Calculated properties

Task: estimate the DFT (r2SCAN) result for an O atom (neighbours In at 2.07 Å (which has 4 O), In at 2.16 Å (5 O), In at 2.18 Å (6 O); 3.63 Å from the defect) at an O vacancy holding two H (charge 0; as two H on metals; the missing O was bonded to 2 Ga and 2 Zn; nearest metals Ga at 1.8 Å, Zn at 2.1 Å, Ga at 2.7 Å, Zn at 2.7 Å and Zn at 3.6 Å) in reduced-density amorphous InGaZnO4 (ρ = 5.24 g cm⁻³) (remark: not checked against measurements; a learned potential made the glass; includes a lasting rearrangement of the glass; with the core hole its sign may differ).
Answer: initial-state O 1s binding energy relative to the average for oxygen in the defect-free film -0.46 eV and initial-state contribution to the O 1s binding energy shift, referenced to the same atom with no defect present -0.69 eV